First-principles data

GeSi$_3$ (No. 115), Ni-on-Si substitution ($\mathrm{Ni_{Si}}$), chemically ordered alloy, 1c position with a first shell of 4 Si at a mean radius of 2.36 Å by r2SCAN meta-GGA (remark: may be far off, from a poor partition) => Bader charge on Ni for defect charge state q = 0 -0.66 e, Bader charge on Ni for defect charge state q = -1 -0.68 e
GaN(0001), with three F for every four top Ga atoms, reaction Ga(CH3)* + F* + Al(CH3)3(g) → Ga(CH3)2* + AlF(CH3)2(g) at a top Ga atom (originally bonded to 3 N and 3 F), 1.40 nm² supercell by rev-vdW-DF2//r²SCAN+rVV10 (remark: not checked against measurements; a state may be metastable; the polar slab has an unscreened field) => ligand uptake energy (negative = exothermic) 1.28 eV
gas-phase dissociative ionization e⁻ + RuCp(SiH3)(CO)2 → RuCp(CO)2⁺ + SiH3 + 2 e⁻ by PBE0-D3(BJ)//ωB97X-D3(BJ) (remark: not checked against measurements) => thermodynamic threshold (T = 0 K) 9.99 eV
P on S's site beside a vacancy of S across the layer in free-standing monolayer 2H-MoS2 by rev-vdW-DF2 (remark: such values missed their lab check) => (+/0) donor level above the valence band 0.01 eV, (+/0) donor level below the conduction band 1.72 eV, defect level ε(+1/0) with respect to the vacuum level -6.15 eV, (0/-) acceptor level above the valence band 0.84 eV, (0/-) acceptor level below the conduction band 0.89 eV, defect level ε(0/-1) with respect to the vacuum level -5.32 eV
amorphous In-Zn oxide (In:Zn = 1:1), In atom (bonded to 5 O; 3.94 Å from the defect) at an O vacancy holding two H (charge +2; as one H on metal and a hydroxyl; the missing O was bonded to 4 In; nearest metals In at 2.0 Å, In at 2.1 Å, In at 2.4 Å, In at 2.6 Å and In at 3.5 Å) by r2SCAN meta-GGA (remark: such values missed their lab check, which had only other elements; a learned potential made the glass) => C_Q (e²qQ/h) of ¹¹⁵In -389 MHz, η (EFG) 0.69
clean molybdenum (110) surface, trimethylindium adsorbed on a full inhibitor layer of (dimethylamino)trimethylsilane (bound by SiMe3(NMe2) → SiC5H14N* + ½ H2; 2.0 per nm²), less one molecule per cell,, in-plane cell area 1.54 nm², pressure of the gas 10 Pa by transition-state theory on rev-vdW-DF2//r²SCAN+rVV10 (remark: not checked against measurements; with estimated vibrations) => common logarithm of the fraction of sites occupied by the intact molecule at equilibrium at 250 °C, disregarding reactions -7.6
amorphous gallium zinc oxide with an atomic Ga:Zn ratio of 5:1, O atom (bonded to 2 Ga and 1 Zn; 2.77 Å from the defect) at an O vacancy (charge +2; the missing O was bonded to 3 Ga; nearest metals Ga at 2.3 Å, Ga at 2.3 Å, Ga at 2.6 Å, Ga at 2.8 Å and Ga at 3.5 Å) by LAK on r²SCAN geometries (remark: such values missed their lab check; a learned potential made the glass) => nuclear quadrupole coupling constant C_Q of ¹⁷O 4.88 MHz
a-TiO$_2$ (4.1 OH/nm²), inhibitor layer of pyridine (bound by pyridine + H* → C5H6N*), surface cell area 1.46 nm² by HSE06-D3(BJ)//r²SCAN+rVV10 (remark: r2SCAN+rVV10 missed its lab check on layers' densities and losses; one more molecule would fit; one patch of a glass that a learned potential made) => coverage-dependent reaction energy per added molecule (0.7 to 1.4 molecules per nm²) -1.12 eV, coverage-dependent reaction energy per added molecule (1.4 to 2 molecules per nm²) -0.85 eV
isolated MgO(110) slab of 10 cation planes built from the B1 (Fm-3m) phase, 2×2 lateral supercell (A = 50 Å²), top and bottom surfaces each carrying 2 NH$_3$ by r²SCAN+rVV10 (remark: not checked against measurements; sensitive to the arrangement of H; the k-mesh can miss a band edge) => electron affinity from the bulk CBM, averaged over both surfaces 0.02 eV
gas-phase dissociation Hthd⁺ → (CH3)2CC(OH)CHC(O)C(CH3)3 + CH3⁺, parent molecule: 2,2,6,6-tetramethyl-3,5-heptanedione (enol) by ωB97M-V//ωB97X-D3(BJ) (remark: not checked against measurements) => D(0 K) 4.59 eV
2H-WSe2 (P63/mmc), Mn on W's site by DD-RSH-CAM => d$_{NN}$(Mn–Se) at q = +1 2.51 Å, off-center displacement of Mn (charge state +1) 0.01 Å, d$_{NN}$(Mn–Se) at q = 0 2.51 Å, off-center displacement of Mn (charge state 0) 0.02 Å, d$_{NN}$(Mn–Se) at q = -1 2.50 Å, off-center displacement of Mn (charge state -1) 0.03 Å
gas-phase dissociation Sn(OtBu)2 → Sn(OtBu) + OtBu by r²SCAN-D4//ωB97X-D3(BJ) (remark: not checked against measurements) => dissociation energy at 0 K 3.43 eV
gas-phase dissociative ionization e⁻ + SnMe3(OPh) → SnMe2(OPh) + CH3⁺ + 2 e⁻ by PBE0-D3(BJ)//ωB97X-D3(BJ) (remark: not checked against measurements) => thermodynamic threshold (T = 0 K) 12.83 eV
N_O defect in a-In-Ga-O (In/Ga = 1/1), at an O site with original Ga–O bonds of 1.82 and 2.01 Å and In–O bonds of 2.16 and 2.20 Å by HSE06 hybrid DFT (remark: a learned potential made the glass; not checked against measurements, and a related check on crystals missed; a single hole may be bound too weakly; one site in one model; includes a lasting rearrangement of the glass) => effective U parameter (correlation energy) -1.13 eV
In-Ga-Zn oxide (amorphous, 1:2:1 metal atomic ratio), Ga atom (neighbours O at 1.80, 1.87 and 1.92 Å; H at 1.58 Å; nearest metal Zn at 2.93 Å; 1.58 Å from the defect) at an O vacancy holding one H (charge 0; as H on metal; the missing O was bonded to 3 In and 1 Ga; nearest metals Ga at 2.2 Å, In at 2.4 Å, In at 2.5 Å, In at 2.6 Å and Zn at 3.1 Å) by r2SCAN meta-GGA (remark: not checked against measurements; a learned potential made the glass; it may ionize in a larger cell; this method's Ga and In couplings were 30 to 70% too small in two measured radicals; the isotropic part lacks core polarization; this form is never the stable one in HSE06) => ⁶⁹Ga Fermi-contact hyperfine constant 63.2 MHz, smallest-magnitude principal value of the ⁶⁹Ga hyperfine tensor 57.7 MHz, ⁶⁹Ga hyperfine coupling A$_{yy}$ (intermediate-magnitude principal value) 58.3 MHz, largest-magnitude principal value of the ⁶⁹Ga hyperfine tensor 73.5 MHz
an O vacancy near the interface of amorphous SiO2 on amorphous InGaZnO4, 5.4 Å into the amorphous InGaZnO4 from interface 1, at a site bonded to 2 Ga + 1 In + 1 Zn by HSE06 hybrid DFT (remark: one site in one model; shallow levels aren't counted; a lower structure may be missing) => charge state stable throughout the band gap of amorphous InGaZnO$_4$ 2 e
zinc-blende SiGe (F-43m), vacancy of Ge next to interstitial O, an ordered alloy, in its lowest form at each charge by r2SCAN meta-GGA (remark: not checked against measurements) => defect relaxation volume for q = 0 -15.8 Å3, biaxial strain coefficient of the defect formation energy ((001) plane, tensile positive), lowest value over all orientations, charge state 0 6 meV/%, largest (most positive or least negative) strain derivative of the formation energy among defect orientations, (001) biaxial tension, q = 0 312 meV/%, dE_f/dε for uniaxial stress ∥ [110] (ε > 0 in tension, q = 0, min. over orientations) 3 meV/%, rate of change of the formation energy with uniaxial-stress tensile strain along [110], q = 0, highest value over orientations 153 meV/%
reaction Co(tmeda)* → Co(CH3N(CH3)CH2CHN(CH3)CH3)* + H* on Si-terminated CoSi2(111), tmeda: tetramethylethylenediamine by rev-vdW-DF2 (remark: this method puts whole depositions too far uphill) => reaction energy for separately adsorbed reactants and products -0.10 eV
InMe3 adsorbed on Ru(0001), with a quarter layer of O in hcp hollows (2×2), molecularly adsorbed at 0.99 per nm² by vdW-DF2 (remark: not checked against measurements; at best metastable, as a reacted form is lower in r2SCAN+rVV10) => adsorbate binding energy E$_b$ (more negative = stronger binding) -0.73 eV
gaseous SnCl4⁺, doublet, cation of: tin tetrachloride by ωB97X-D3(BJ) => shortest center-to-ligand Sn-Cl distance 2.223 Å, longest center-to-ligand Sn–Cl distance 2.360 Å, smallest ∠(Cl–Sn–Cl) 69 degrees, maximum Cl-Sn-Cl angle 122 degrees
bare Ag(111), ordered monolayer of the thiol C2H6S (R-SH → RS* + ½ H2, R = ethyl), 4.63 molecules per nm², 1 per cell by BEEF-vdW on rev-vdW-DF2 geometries (remark: this kind of calculation missed its lab check; without the metal adatoms that real thiolates bind; such changes were mostly too negative) => ΔWF upon coating -0.46 eV
NH$_3$(a) + I(a) → NH$_2$(a) + HI(a) on NiSi$_2$(111) (Si-terminated) by harmonic transition-state theory on r²SCAN+rVV10//rev-vdW-DF2 (remark: the same calculation in rev-vdW-DF2 missed its lab check on barriers; a lower minimum lies just before the saddle) => log10 of the forward rate constant in s⁻¹ at 200 °C, per site at unit coverages 2.1, log10 of the forward rate constant in s⁻¹ at 300 °C, per site at unit coverages 4.3, log10 of the forward rate constant in s⁻¹ at 400 °C, per site at unit coverages 5.8
reduced-density amorphous InGaZnO$_4$ (ρ = 5.24 g cm⁻³), O atom (bonded to 1 In, 1 Ga and 1 Zn; 2.95 Å from the defect) at interstitial H (charge -1; as H on metal; nearest metals Ga at 1.5 Å, Zn at 2.7 Å, Ga at 2.8 Å, Ga at 3.0 Å and In at 3.0 Å) by r2SCAN meta-GGA (remark: such values missed their lab check; a learned potential made the glass; usually not the lowest form at this charge) => nuclear quadrupole coupling constant C_Q of ¹⁷O 4.58 MHz, η (EFG) 0.55
clean tungsten (110) surface, reaction MoCl5 → MoCl4* + Cl* at a full inhibitor layer of benzenethiol (bound by PhSH → C6H5* + S* + ½ H2; 2.0 per nm²), less one molecule per cell,, in-plane cell area 1.48 nm², pressure of the gas 10 Pa by transition-state theory on r²SCAN+rVV10 (remark: not checked against measurements; from a constrained structure, not a true saddle; with estimated vibrations) => log10 k$_r$ (reverse reaction, k$_r$ in s⁻¹) at 400 °C 7.9, log10 of the reaction probability at 400 °C 0.0
non-crystalline Nb$_2$O$_5$, one Ar atom, solute at rest in its lowest-energy site in one amorphous cell, centred 2.61 Å from the nearest atom of the solute-free host, minimum solute–host separation r(Ar–O) = 2.77 Å by r²SCAN+rVV10 (remark: a learned potential made the glass) => Bader atomic charge Q(Ar) -0.01 e, Δr$_{max}$ of the host atoms 0.19 Å, distortion energy of the glass matrix 0.14 eV
In-Ga-Zn oxide (amorphous, 5:1:3 metal atomic ratio), In atom (neighbours O at 2.20, 2.23, 2.23, 2.25, 2.30 and 2.44 Å; H at 1.88 Å; nearest metal Zn at 3.08 Å; 1.88 Å from the defect) at interstitial H (charge -1; as H on metal; nearest metals In at 1.9 Å, In at 1.9 Å, In at 2.5 Å, In at 2.8 Å and Zn at 3.3 Å) by HSE06 on r²SCAN geometries (remark: such values missed their lab check, which had only other elements; a learned potential made the glass; usually not the lowest form at this charge) => C_Q (e²qQ/h) of ¹¹⁵In -168 MHz, η (EFG) 0.43
methylated amorphous SiO2 (a model of SiOCH), with 2.8 Si-CH3 and 1.4 OH per nm², carrying the product of O-H* + Ru(tmm)(CO)3 → O-Ru(CO)3(tmm·H)*, reaction Ru(CO)3(tmm·H)* + H2 → RuH(CO)3(tmm·H)* + H* (with that H on an atom that held the fragment), 1.45 nm² cell by ωB97M-V//r²SCAN+rVV10 (remark: not checked against measurements; one patch of a glass that a learned potential made; the precursor's own reaction is doubtful; the reference surface relaxed to a lower form; the slab may have a lower form; the surface rearranged as it relaxed) => E$_{TS}$ − E(separated reactants) 1.37 eV, adsorbed-product state energy with respect to the isolated reactants 0.27 eV
the reaction NH2* + O* → NH* + OH* on Al/Ni-terminated NiAl(110) by r²SCAN+rVV10//rev-vdW-DF2 (remark: not checked against measurements) => reaction energy for separately adsorbed reactants and products 0.13 eV
gaseous WO2HF by PBE0-D3(BJ) => interatomic distance between the central tungsten atom and the oxygen atom of the ligand 1.687 Å, interatomic distance between the central tungsten atom and the hydrogen atom of the ligand 1.710 Å, interatomic distance between the central tungsten atom and the fluorine atom of the ligand 1.848 Å, q(W) of the central atom, IAO 1.81 e, Bader charge of the central W atom 2.73 e
amorphous Si$_3$N$_4$, surface groups: 4.3 NH$_2$/nm² + 4.3 NH/nm², MoCl5 adsorbed on a full inhibitor layer of butanoic acid (bound by nPrCOOH + NH2* → C4H7O2* + NH3; 4.3 per nm²), surface cell area 1.16 nm² by r²SCAN+rVV10 (remark: its electronic state is in doubt; one patch of a glass that a learned potential made; the slab has a lower form) => closest approach of the molecule's Cl to any inhibitor H atom 2.80 Å, height of the precursor's Mo relative to the undisturbed layer's topmost non-H atom 0.8 Å, Bader net charge of the adsorbate -0.21 e
dissociative attachment of a free electron to POF (gas phase, products PO⁻ and F) by CCSD(T)//ωB97X-D3(BJ) (remark: not checked against measurements) => thermodynamic threshold (T = 0 K) 4.52 eV
bare Cu(100) substrate, ordered monolayer of the phosphonic acid C6H7O3P (R-PO(OH)2 → RPO3H* + ½ H2, R = phenyl), 4.51 × 10¹⁴ molecules/cm², 2 per cell by BEEF-vdW on rev-vdW-DF2 geometries (remark: not checked against measurements) => energy change per molecule on reaction of the gas with the uncoated surface (negative if energy is released) -1.41 eV, work function Φ of the uncoated substrate 4.73 eV